Simulation summary

Crystal & Symmetry & Method & Remark & E_f [eV per atom] \\
\hline
hexagonal CScTeY & P63mc & LDA & - & -0.9 \\
rhombohedral SbSc2Se & R-3m & HSE06 & doubtful: it includes the strain energy of another functional's geometry & -1.4 \\